Calculated properties

1. Ti4CN3 (Cmmm, orthorhombic), neutral Ti vacancy (next to 2 C and 4 N), 32-atom cell, from the pure elements: PET-OMAD-S (machine-learned potential) formation enthalpy 5.19 eV
2. LiSbTe2 (P-421m), (100) surface, 14.6 Å film: SevenNet-0 (machine-learned potential) surface energy σ 0.15 J/m^2